Calculated properties

## Ni3ZrO5 in Pc
r2SCAN+U results
volume: 10 Å³ per atom